[r2SCAN] tetragonal LaMg₄Sr₃ [P4/mmm, no. 123], Ca replacing Sr (8-fold site), 1 in 12: substitution energy = -0.02 eV